DFT results

1. reaction N2H4* + I* → NH2NH* + HI* on the Mo(110) surface: optB88-vdW//rev-vdW-DF2 (remark: not checked against measurements) reaction energy relative to isolated adsorbed species, without coadsorbate interactions 1.19 eV
2. the reaction CH3CCH* → CH2CCH* + H* on Rh(211): optB88-vdW//rev-vdW-DF2 (remark: not checked against measurements) reaction energy relative to isolated adsorbed species, without coadsorbate interactions 0.05 eV
3. OH-terminated amorphous SiO2 (4.1 OH nm⁻²), reaction [C2H3O2]* + CoCp2 → C5H5* + [C2H3O2]Co(C5H5) (CoCp2 = bis(cyclopentadienyl)cobalt) at a full inhibitor layer of acetic acid (bound by AcOH + OH* → C2H3O2* + H2O; 3.4 per nm²), 1.45 nm² surface unit cell: rev-vdW-DF2//r²SCAN+rVV10 (remark: not checked against measurements; one patch of a glass that a learned potential made; the slab has a lower form) ΔE, separated reactants → adsorbed products 0.91 eV, net reaction energy with reactants and products at infinite separation 1.33 eV
4. Cu2O(100) with 5.6 bridging OH/nm² (model of native copper oxide), reaction O-H* + WF6 → O-WF5* + HF, 1.43 nm² surface unit cell: rev-vdW-DF2//r²SCAN+rVV10 (remark: not checked against measurements) ΔE, separated reactants → adsorbed products -1.20 eV, net reaction energy with reactants and products at infinite separation -0.68 eV, energy cost of desorbing the volatile by-product 0.52 eV
5. H elimination from adsorbed cyclo[CH2CH2CH2CH2CH2CH] to adsorbed cyclo[CH2CH2CH2CH2CHCH] plus adsorbed H on the Al-terminated Al3Ti(110) surface: r²SCAN+rVV10//rev-vdW-DF2 (remark: not checked against measurements) reaction energy relative to isolated adsorbed species, without coadsorbate interactions 0.38 eV
6. reaction AlH2(N(CH3)2)* → AlH2* + N(CH3)2* on Al-terminated γ-TiAl(110): r²SCAN+rVV10//rev-vdW-DF2 (remark: this method puts whole depositions too far uphill; the slab's lower magnetic state isn't used) reaction energy relative to isolated adsorbed species, without coadsorbate interactions 0.39 eV
7. H-covered Si(001)-2×1, with its top two layers of Ge, reaction H* + H* → H2(g) (recombinative desorption) at the two atoms of one dimer (Ge-H and Ge-H), surface cell area 2.36 nm²: r²SCAN+rVV10 (remark: not checked against measurements; other bonds change too; the surface rearranged as it relaxed) reaction energy ΔEr to the isolated products 1.43 eV, surface reaction energy excluding product desorption 1.37 eV, energy needed to release the adsorbed product into the gas phase 0.06 eV
8. B- and P-doped silica glass with B:P:Si = 3:2:14 (simulated as Si28B6P4O75), reaction B-O + HCl → B-Cl + H-O of one molecule with one B-O bond, one typical site, d(B–O) = 1.36 Å, ∠B–O–Si = 137°, attacked B coordination 3 O, leaving O coordination 1 B + 1 Si: r²SCAN+rVV10 (remark: this method missed its lab check on reaction energies; the glass is a bond-switching model; the attacked bond doesn't fully break) ΔrE relative to the infinitely separated molecule and glass, negative if exoergic 0.32 eV
9. reaction H2O* + F* → HF* + OH* on the Ru(0001) surface: rev-vdW-DF2 (remark: not checked against measurements) reaction energy relative to isolated adsorbed species, without coadsorbate interactions 0.26 eV
10. a-SiCN:H with 39 at.% H (modeled as Si36N22C28H54), reaction Si-H + H2O → Si-OH + H2 of one molecule with one Si-H bond, at one 1.48 Å bond picked for a low product, with the attacked Si bonded to 2 H, 1 N and 1 C, and the leaving H to 1 Si: PBE0-D3(BJ) on r²SCAN+rVV10 geometries (remark: the same calculation in r2SCAN+rVV10 missed its lab check on reaction energies; the glass is a bond-switching model) E_products − E_reactants (free molecule and empty glass as reactants, byproduct removed to the gas phase) -1.13 eV
11. W(110)-(2×1)-O (0.5 ML, threefold hollow sites), reaction HfCp(NMe2)3 → C11H22HfN3* + H* (by C-H scission, on the surface's metal atoms; HfCp(NMe2)3 = (cyclopentadienyl)tris(dimethylamido)hafnium), 1.13 nm² surface unit cell: rev-vdW-DF2//r²SCAN+rVV10 (remark: not checked against measurements) ΔE, separated reactants → adsorbed products -1.50 eV
12. the reaction Ti(cyclo[CCHCHCHCH])* → Ti* + cyclo[CCHCHCHCH]* on Si-terminated C54-TiSi2(111): r²SCAN+rVV10//rev-vdW-DF2 (remark: this method puts whole depositions too far uphill; the surface itself rearranges) reaction energy relative to isolated adsorbed species, without coadsorbate interactions 1.46 eV
13. otherwise H-covered Si(001)-2×1 at ε∥ = +1.5%, reaction Cl* + H* → HCl(g) (recombinative desorption; both atoms leave one Si atom) with both atoms from the first of two neighbouring top atoms that aren't dimerised (SiH-Cl and SiH-H), surface cell area 2.44 nm²: rev-vdW-DF2//r²SCAN+rVV10 (remark: not checked against measurements) reaction energy ΔEr to the isolated products 2.29 eV, surface reaction energy excluding product desorption 2.01 eV, energy needed to release the adsorbed product into the gas phase 0.28 eV
14. OH-terminated amorphous Al2O3 (7.2 OH nm⁻²), reaction O-H* + RuCpEt(CO)2 → O-Ru(C5H5)(CO)2* + C2H6 (RuCpEt(CO)2 = dicarbonyl(cyclopentadienyl)(ethyl)ruthenium), 1.11 nm² surface unit cell: ωB97M-V//r²SCAN+rVV10 (remark: not checked against measurements; one patch of a glass that a learned potential made; the slab has a lower form) ΔE, separated reactants → adsorbed products -1.17 eV, net reaction energy with reactants and products at infinite separation -0.94 eV, energy cost of desorbing the volatile by-product 0.23 eV
15. H-elimination step BHN(C(CH3)(NCH3))(CH3)(ad) → BN(C(CH3)(NCH3))(CH3)(ad) + H(ad) on Cu(111): rev-vdW-DF2 (remark: not checked against measurements) reaction energy relative to isolated adsorbed species, without coadsorbate interactions -0.01 eV
16. ZrO2 in the amorphous state, reaction Zr-O + H2O → Zr-OH + H-O of one molecule with one Zr-O bond, attack at the Zr of one ZrO7 unit, 2.02 Å bond taken as typical, leaving O shared by 3 Zr at 107° and 145° to this bond: rev-vdW-DF2 on r²SCAN+rVV10 geometries (remark: the same calculation in r2SCAN+rVV10 missed its lab check on reaction energies; a learned potential made the glass; other bonds change too; the search is unsure in glasses with a metal; the attacked bond doesn't fully break) ΔrE relative to the infinitely separated molecule and glass, negative if exoergic 0.60 eV
17. the reaction CH3CC* → CH2CC* + H* on Al-terminated RuAl(100): r²SCAN+rVV10//rev-vdW-DF2 (remark: not checked against measurements) reaction energy relative to isolated adsorbed species, without coadsorbate interactions 0.48 eV
18. bare TiN(100), reaction SiH2I2 → SiH2I* + I* at a full inhibitor layer of butanethiol (bound by BuSH → C4H9S* + ½ H2; 5.6 per nm²), less one molecule per cell,, 1.78 nm² cell: r²SCAN+rVV10 (remark: not checked against measurements; the reference layer relaxed to a lower form) ΔE, separated reactants → adsorbed products -0.61 eV
19. Ir–F bond scission in IrF* to give Ir* and F* on O-modified Ir(211) (11.0 O adatoms per nm²), 1.09 nm² surface supercell: RPBE//rev-vdW-DF2 (remark: this method puts whole depositions too far uphill; the layer rearranges into a higher form than its reference, and a lower one may exist; an adsorbed state may be short-lived; the search may have missed a lower arrangement of the layer) reaction energy relative to isolated adsorbed species, without coadsorbate interactions -0.10 eV
20. reaction C2H4* → 2 CH2* on Al-terminated θ-CuAl2(001): RPBE//rev-vdW-DF2 (remark: not checked against measurements) reaction energy relative to isolated adsorbed species, without coadsorbate interactions -0.61 eV
21. the reaction CH3N(C)CH2CN(CH)CH3* → CH3N(C)CH2CNCH3* + CH* on Ni(111): optB88-vdW//rev-vdW-DF2 (remark: not checked against measurements) reaction energy relative to isolated adsorbed species, without coadsorbate interactions -0.84 eV
22. surface reaction AlH3Cl_ads → AlH2Cl_ads + H_ads on Al3Sc(111), Al/Sc termination: rev-vdW-DF2 (remark: this method puts whole depositions too far uphill) reaction energy relative to isolated adsorbed species, without coadsorbate interactions -0.46 eV
23. OH-terminated amorphous HfO2 (6.7 OH nm⁻²), reaction [C4H9S]* + HfI4 → I* + [C4H9S]HfI3 at a full inhibitor layer of butanethiol (bound by BuSH + OH* → C4H9S* + H2O; 3.3 per nm²), 1.19 nm² surface unit cell: optB88-vdW//r²SCAN+rVV10 (remark: not checked against measurements; one patch of a glass that a learned potential made) net reaction energy with reactants and products at infinite separation 0.15 eV
24. oxygen transfer from adsorbed MoOCl3 to the Si-terminated (10-11) surface of hexagonal MoSi2 to form adsorbed MoCl3: r²SCAN+rVV10//rev-vdW-DF2 (remark: this method puts whole depositions too far uphill; the surface itself rearranges) reaction energy relative to isolated adsorbed species, without coadsorbate interactions -0.25 eV